Q: What does HSE06 ΔSCF on r²SCAN geometries give for Al on Mg's site in MgO (Fm-3m) (charge +1, atom: Mg with 6 O at 2.09 to 2.26 Å, 4.2 Å from the defect) (remark: such values missed their lab check, which had only other elements; the frozen core may make Mg's shifts 10 to 20% too large)?
A: The Mg 2p core-level shift relative to the perfect crystal is 0.49 eV.